Calculated properties

gaseous CF3CFCN was studied in ωB97M-V//ωB97X-D3(BJ) (remark: not checked against measurements), where its IE_ad equals 10.20 eV.

Within r²SCAN+rVV10, the removal of one surface atom as NO(g) on clean TiN(100) surface after uptake of 1.4 O atoms/nm² (simulation cell with a 0.71 nm² cross-section parallel to the surface) (remark: not checked against measurements; a rebuilt layer, which a real surface needn't reach; an upper bound) is found to have an energy of removal at the most favourable site found, using surface ligands where any are needed of 7.50 eV.

A Ga atom (neighbours O at 1.87, 1.93, 1.97, 2.00 and 2.02 Å; nearest metal Ga at 2.80 Å; 5.02 Å from the defect) at an O vacancy (charge +1; the missing O was bonded to 4 Zn; nearest metals Zn at 1.7 Å, Zn at 1.7 Å, Zn at 2.2 Å, Zn at 3.2 Å and Zn at 3.3 Å) in amorphous Ga-Zn oxide (Ga:Zn = 1:2) was studied in r2SCAN (remark: not checked against measurements; a learned potential made the glass; the structure isn't a minimum in HSE06; this method's Ga and In couplings were 30 to 70% too small in two measured radicals; the isotropic part lacks core polarization; this form is never the stable one in HSE06), where its isotropic hyperfine coupling a_iso of gallium-69 equals 47.6 MHz, its ⁶⁹Ga principal HFCC (smallest in magnitude) equals 45.2 MHz, its intermediate-magnitude principal component of the gallium-69 hyperfine interaction equals 45.6 MHz and its largest-magnitude ⁶⁹Ga A-tensor principal component equals 51.9 MHz.

The reaction Si-CH3 + HCl → Si-Cl + CH4 of one molecule with one Si-CH3 bond in amorphous organosilicate dielectric (SiCOH) averaging 0.67 methyl groups per silicon atom (simulated as Si27C18O45H54) (at a typical Si–C linkage of 1.84 Å, target Si bonded to 3 O and 1 C, leaving C to 3 H and 1 Si, with Si–C–X angles of 107°, 112° and 113°) was studied in r²SCAN+rVV10 (remark: not checked against measurements; the glass is a bond-switching model), where its pre-reactive complex energy relative to the separated reactants (free molecule and empty glass) equals -0.01 eV.

Within r2SCAN, the sessile Lomer edge dislocation in gallium antimonide in F-43m, cubic (Burgers vector 1/2⟨110⟩, line along ⟨110⟩, glide plane (001), core structure: 5/7 ring, dipole array with cores 22 Å apart) (remark: not checked against measurements; the cell has little or no gap, so it may not be converged; the crystal between the cell's cores is strongly sheared) is found to have an average dislocation energy per unit length for the gallium and antimony cores, core and elastic terms included of 0.834 eV/Å.

Within HSE06 on r²SCAN+rVV10 geometries, an unsupported 6-cation-layer HfO2 (010) slab cleaved from the monoclinic P21/c phase (after adsorption of 4 H2O per 26 Å² on each of the two surfaces) (remark: not checked against measurements; some molecules are loosely bound and turn easily; sensitive to the arrangement of H) is found to have a magnitude of the vacuum potential step across the slab of 0.00 eV and a shift in bulk-based ionization potential from the bare-slab value (averaged over both surfaces) of -2.65 eV.

K single atom + V_Se(top) in free-standing 1T-HfSe2 monolayer was studied in RPBE on r²SCAN+rVV10 geometries (remark: the same calculation in r2SCAN+rVV10 missed its lab check; may not be converged), where its energy at the top of the pass-through barrier, relative to the atom far from the sheet equals 2.68 eV and its relative energy of the pass-through transition state (zero: adatom on pristine sheet) equals 4.87 eV.

Within PBE0-D3(BJ)//ωB97X-D3(BJ), the gas-phase reaction Hf(MeCp)2(CH3)2 + HOSiH2OSiH2OH → Hf(OSiH2OSiH2OH)(MeCp)(CH3)2 + MeCpH (second reactant: a molecular model of a pair of neighbouring silanols; surface modeled: silica; MeCpH: 1-methylcyclopentadiene) (remark: not checked against measurements; the new group bends back onto the metal, which a surface may not allow) is found to have a Δ_rH(298 K) of -17.7 kJ/mol.

Al on Ge's site in rutile GeO2 in P42/mnm (charge 0, spin 1/2, about Cs symmetry, nucleus: Ge with 6 O at 1.83 to 1.98 Å, 1.98 Å from the atom with the most spin) was studied in DD-PBE0 on HSE06 geometries, where its C_Q(⁷³Ge) equals 22.7 MHz and its local spin population from Voronoi analysis equals -0.008 electrons.

the gas-phase dissociative ionization e⁻ + TiCp(OH)2 → TiCp(OH)⁺ + OH + 2 e⁻ was studied in PBE0-D3(BJ)//ωB97X-D3(BJ) (remark: not checked against measurements), where its thermochemical reaction threshold ΔE(0 K) equals 10.80 eV.

Within r²SCAN+rVV10, the reaction H* + H* → H2(g) (recombinative desorption) at neighbouring atoms of two dimers in one row (Ge-H and Ge-H) on H-covered Si(001)-2×1, with its top layer of Ge (cell cross-section 2.36 nm² parallel to the surface) (remark: not checked against measurements) is found to have a reaction energy with products at infinite separation of 1.73 eV, an energy change of reaction up to the adsorbed products of 1.67 eV and a desorption energy of the gas-phase product of 0.05 eV.

the reaction CoH* + H* → Co* + H2* on Al/Co-terminated CoAl(110) was studied in optB88-vdW//rev-vdW-DF2 (remark: this method puts whole depositions too far uphill; the program warned about an electronic state), where its reaction energy for separately adsorbed reactants and products equals 0.92 eV.

Within ωB97X-D3(BJ), gaseous Ir(thd)(CO)⁻ (doublet, anion of: carbonyl(2,2,6,6-tetramethyl-3,5-heptanedionato)iridium) is found to have a shortest center-to-ligand Ir-O distance of 2.115 Å, a center-to-ligand d_max(Ir–O) of 2.349 Å, a central atom–ligand distance d(Ir–C) of 1.779 Å, a narrowest C–Ir–O angle of 107 deg, a largest angle subtended at Ir by C and O of 172 deg and an O-Ir-O bond angle of 81 deg.

Within ωB97M-V//PBE0-D3(BJ), the gas-phase reaction AlH2(N(CH3)2) → AlH3 + CH3NCH2 (remark: this method missed its lab check on main-group barriers; the saddle lies below the separated products) is found to have an Eyring activation enthalpy at 298 K (single step) of 160.7 kJ/mol.

The etch step (*O)SiF3 + CH3F(g) → *OCH3 + SiF4(g) (CH3F breaking the last Si-O back bond; once the site has reacted with 2 HF) on (101) surface of α-cristobalite SiO2 with 4.9 F/nm² (simulation cell with a 1.63 nm² cross-section parallel to the surface) was studied in ωB97M-V//r²SCAN+rVV10 (remark: r2SCAN+rVV10 missed its lab check on barriers), where its intrinsic activation energy (relative to the adsorbed reactant) equals 2.92 eV, its E_TS − E_separated reactants equals 2.50 eV, its reverse barrier from the adsorbed products equals 2.93 eV and its overall barrier including desorption (largest rise from any state to a later one) equals 2.92 eV.

Within rev-vdW-DF2, Hf in place of one Rh atom in the top plane of the Rh(111) surface is found to have a h_Hf above the clean-surface top atomic plane of 0.17 Å, an off-centre displacement of the hafnium atom of 0.17 Å, a d_min(Hf–Rh) of 2.71 Å, a net Bader charge of Hf of 1.52 e and a maximum host-atom displacement Δr_max of 0.03 Å.

Within r²SCAN+rVV10, one Kr atom in amorphous silicon oxycarbide with 9% C and no H (modelled as Si42C10O64) (at one cell's bottleneck, in a ring of 12 Si, 1 C and 11 O atoms, centred 2.78 Å from the nearest atom of the undisturbed glass, closest contact Kr to O 2.90 Å, at the transition state) (remark: the glass is a bond-switching model) is found to have a highest harmonic eigenfrequency of the guest with the glass immobilised of 110 cm^-1 and a 2nd highest harmonic frequency of the guest (host atoms fixed) of 60 cm^-1.

the reaction CH2CHCCH* → CHCHCCH* + H* on Al-terminated θ-CuAl2(001) was studied in rev-vdW-DF2 (remark: not checked against measurements), where its reaction energy for separately adsorbed reactants and products equals 0.48 eV.

Within RPBE-D3//r²SCAN+rVV10, Hf(NMe2)4 adsorbed on hydroxylated wurtzite ZnO(10-10), with 3.0 terminal OH, 3.0 bridging OH and 3.0 H2O per nm² (adsorbed without dissociation, 0.75/nm²) (remark: not checked against measurements; at best metastable, as a reacted form is lower in r2SCAN+rVV10) is found to have an adsorption energy, defined as E(adsorbate/surface) − E(surface) − E(free adsorbate) of -1.39 eV.

Within r²SCAN-D4//ωB97X-D3(BJ), the gas-phase dissociation SiMe(OMe) → Si(OMe) + CH3 (remark: not checked against measurements) is found to have a bond dissociation energy at 0 K of 2.92 eV.

Within r²SCAN+rVV10, Ag adatom at a close-packed W(110) step (remark: this method missed its lab check on barriers; the slab's magnetism may be an artefact) is found to have an upper-terrace diffusion barrier (hopping) of 0.201 eV, a diffusion barrier for hopping along the lower step edge of 0.235 eV and an additional step-edge barrier for hopping down, taken as descent saddle energy minus terrace saddle energy of 0.248 eV.

the aqueous equilibrium [Pb(H2O)6]²⁺ + C2H3N3 ⇌ [Pb(C2H3N3)(H2O)5]²⁺ + H2O (ligand, in any protonation state: 1,2,4-triazole) was studied in PBE0-D3(BJ)/SMD//B3LYP-D4 with 12 explicit outer waters (remark: the same calculation in ωB97M-V/SMD missed its lab check; the method's mean absolute error on like measurements is 2.2 log units), where its log10 of the association constant at 25 °C equals 0.5.

Si in Fd-3m (in tension along [210], other stresses relaxed) was studied in RPBE, where its tensile Cauchy stress σ at a strain of 1% equals 1.42 GPa, its tensile Cauchy stress σ at a strain of 2.5% equals 3.50 GPa, its tensile Cauchy stress σ at a strain of 5% equals 6.80 GPa, its tensile Cauchy stress σ at a strain of 7.5% equals 9.89 GPa, its tensile Cauchy stress σ at a strain of 10% equals 12.6 GPa and its tensile Cauchy stress σ at a strain of 12.5% equals 15.0 GPa.

Within CCSD(T)//PBE0-D3(BJ), the gas-phase reaction GaI3 + HF → GaFI2 + HI (remark: not checked against measurements; the saddle lies below the separated products; the barrier from the reactants' complex may be much higher) is found to have a ΔH^‡ at 298 K for one step, referenced to isolated reactants of 41.7 kJ/mol.

the layered Ruddlesden-Popper perovskite Sr3Ti2O7 ((001) film at -2% biaxial strain, space group Ccce, the ideal Ruddlesden-Popper cell's axes a ≤ b) was studied in LDA (remark: the same calculation in PBEsol on the r2SCAN+rVV10 structure missed its lab check), where its optical relative permittivity parallel to a equals 5.61, its ε_∞ (E ∥ b) equals 5.61 and its ε_∞ along c equals 5.23.

Within LAK, ZrCo3B2 in P6/mmm (r2SCAN structure) (remark: the lattice has imaginary phonons at 295 K in one or more functionals) is found to have an average Fermi velocity of 4.76 ×10⁵ m/s.

Mo((CH3)3CN)(N(CH3)2)2 adsorbed on Si-terminated hexagonal MoSi2(10-11) was studied in rev-vdW-DF2, where its shortest Mo–Si bond length between adsorbate and surface equals 2.46 Å, its d_min(Mo_ads-Mo_surf) equals 3.23 Å, its shortest N–Si bond length between adsorbate and surface equals 1.75 Å, its r_max(C–C), adsorbate-internal bonds equals 1.54 Å, its length of the longest Mo-N bond within the adsorbed species equals 2.38 Å and its length of the longest C-N bond within the adsorbed species equals 1.49 Å.

Within ωB97M-V//ωB97X-D3(BJ), the gas-phase dissociative electron attachment e⁻ + SnF2Cl → SnFCl⁻ + F (remark: not checked against measurements) is found to have a thermochemical reaction threshold ΔE(0 K) of 1.40 eV.

Within transition-state theory on ωB97M-V//r²SCAN+rVV10, the reaction N-H* + Mo(MeCp)(CO)2(NO) → N-Mo(CO)2(NO)* + MeCpH (Mo(MeCp)(CO)2(NO) = dicarbonyl(methylcyclopentadienyl)(nitrosyl)molybdenum) at a full inhibitor layer of acetylacetone (enol) (bound by Hacac + NH2* → C5H7O2* + NH3; 3.4 per nm²), less one molecule per cell, on a-Si3N4 with 4.3 NH2/nm² and 4.3 NH/nm² (1.16 nm² surface unit cell, gas-phase pressure of 10 Pa) (remark: not checked against measurements; an unconfirmed saddle; its edge-sharing tetrahedra may be unusually reactive; one patch of a glass that a learned potential made; the separated products may be too high; the slab has a lower form; with estimated vibrations) is found to have a log10 of the net turnover frequency in s⁻¹ at 150 °C, neglecting competing reactions of -24.7, a log10 of the net turnover frequency in s⁻¹ at 250 °C, neglecting competing reactions of -20.4 and a log10 of the net turnover frequency in s⁻¹ at 350 °C, neglecting competing reactions of -17.5.

Within r²SCAN+rVV10//rev-vdW-DF2, the reaction CH2CHCH2O* + O* → CH2CHCHO* + OH* on Ru(0001) (remark: not checked against measurements) is found to have a reaction energy for separately adsorbed reactants and products of 0.33 eV.

cyclo[C(C)CHCHCHCH](ads) → CHCHCHCHCC(ads) on Mo(110) was studied in harmonic transition-state theory on optB88-vdW//rev-vdW-DF2 (remark: the same calculation in rev-vdW-DF2 missed its lab check on barriers), where its log10 k_fwd (s⁻¹) at 200 °C equals 9.0, its log10 k_fwd (s⁻¹) at 300 °C equals 9.7, its log10 k_fwd (s⁻¹) at 400 °C equals 10.2 and its log10 of the reverse rate constant in s⁻¹ at 300 °C equals 4.7.

Within HSEsol, the vacancy–Hf complex (Va_In–Hf_In) in IGZO in P2/m, monoclinic (cation-ordered cell, minimum-energy defect configuration for every charge state) (remark: not checked against measurements) is found to have a transition level ε(−/2−) measured from the VBM of 1.15 eV, a dε(-1/-2)/dP, referenced to the VBM of -5 meV/GPa and a rate of change with pressure of E_C − E_T for the (-1/-2) level of 27 meV/GPa.